underdense amorphous InGaZnO₄ of density 5.53 g/cm³, Zn atom (bonded to 5 O at 1.97 to 2.42 Å), non-defective cell, melt-quench realization 1; HSE06 on r2SCAN geometries (remark: such values missed their lab check; a learned potential made the glass); ⁶⁷Zn quadrupolar coupling constant C_Q: 16.5 MHz